With DFT (r2SCAN), we obtain for PtCu (Pm3̄m, #221) a mass density of 16.04 g/cm3, an average nearest-neighbor distance of 2.591 angstrom, an a-axis lattice constant of 2.992 angstrom and a mean distance between the platinum site and the 8 closest atoms of 2.591 angstrom. Experimentally, PtCu (rhombohedral mineral, R-3m) has a density of 15.63 g/cm³ (calculated from X-ray cell).